formula, symmetry, case, method, remark, result
gaseous MoCp2Me, -, name: bis(cyclopentadienyl)(methyl)molybdenum, ωB97X-D3(BJ), -, Hirshfeld charge of the molybdenum atom 0.41 e; net Hirshfeld charge per cyclopentadienyl (Cp) ligand -0.09 e; Hirshfeld (stockholder) charge of the coordinated methyl group -0.24 e; Hirshfeld spin population on the Mo atom 0.79; Hirshfeld spin population on each cyclopentadienyl ligand 0.09; Hirshfeld spin population on the methyl ligand 0.03
clean (100)-oriented MgO surface, -, "N atom (in H9NSi3; bonded to 3 Si, and to Mg of the surface) of reacted trisilylamine (rearranged), coverage 0.71 × 10¹⁴ cm⁻²", HSE06 ΔSCF on r2SCAN+rVV10 geometries, "its lab check passed, but had no case like this; other products may be lower", "N 1s binding energy (referenced to the vacuum level of the adsorbate-free surface, calibrated to one measured line) 401.32 eV"
the gas-phase dissociative ionization e⁻ + MgCl(OMe) → Mg(OMe)⁺ + Cl + 2 e⁻, -, -, CCSD(T)//ωB97X-D3(BJ), not checked against measurements, thermochemical threshold E_th(0 K) 12.12 eV
a 5-layer stack of WSe2 in AbA CaC BcB AbA BaB stacking, -, "sites lettered from the bottom, anions in capitals", rev-vdW-DF2, not checked against measurements, separation of the closest atomic planes of layers 1 and 2 (numbered bottom to top) 3.185 Å; separation of the closest atomic planes of layers 2 and 3 (numbered bottom to top) 3.185 Å; separation of the closest atomic planes of layers 3 and 4 (numbered bottom to top) 3.186 Å; separation of the closest atomic planes of layers 4 and 5 (numbered bottom to top) 3.177 Å
gas-phase reaction PH3 + NH3 → PH2(NH2) + H2, -, -, PBE0-D3(BJ), not checked against measurements, enthalpy change of the reaction at 298 K 41.6 kJ/mol; molar reaction entropy Δ_rS_m at 298 K and 1 bar -13 J/(mol K)
ZnCl2 adsorbed on Co(0001), -, -, detailed balance with unit sticking on RPBE//rev-vdW-DF2, "the same calculation in rev-vdW-DF2 missed its lab check on binding energies; some starts fell apart, so it may be short-lived", log10 of the thermal desorption rate constant k_des in s⁻¹ at 200 °C 10.3; log10 of the thermal desorption rate constant k_des in s⁻¹ at 300 °C 11.0; log10 of the thermal desorption rate constant k_des in s⁻¹ at 400 °C 11.6
GaN, No. 186, "Frank-Shockley partial with b = 1/6⟨20-23⟩, Burgers vector 1/6⟨2-203⟩, line along ⟨11-20⟩, fault plane (0001), core structure: 5/7 ring, with every atom fourfold, dipole array with cores 16 Å apart", DFT (r2SCAN), not checked against measurements, minimum bond angle at the Ga core 85 degrees; largest bond angle in the Ga core 132 degrees; minimum Voronoi atomic volume deviation from the bulk value in the Ga dislocation core -7.6 %; maximum change in atomic Voronoi volume relative to bulk at the Ga core 21.1 %
amorphous In-Ga oxide (In:Ga = 1:2), -, "Ga atom (bonded to 4 O at 1.81 to 1.90 Å) (the lower in coupling of 2 such), defect-free, quenched sample 1", HSE06 on r2SCAN geometries, "such values missed their lab check; a learned potential made the glass; the sign means little, as η is near 1", ⁷¹Ga QCC (C_Q) -16.4 MHz